Computed values

C interstitial at the coincidence-site interface between NiSi₂(111) (Si-terminated) and TiN(111) (N-terminated), one solute per 0.88 nm² of interface, lattice-matched at 7:12 surface cells with a 10.9° twist, mismatch strain of -2.8% and -2.8% taken up by TiN
functional: r2SCAN meta-GGA
remark: not checked against measurements; an idealized interface, with no sites tried inside the TiN; the conductor would break within itself first; the fracture surfaces are metastable
fracture-surface segregation energy of an interstitial solute relative to bulk NiSi₂, solute on the NiSi₂ side (negative if bound): -2.62 eV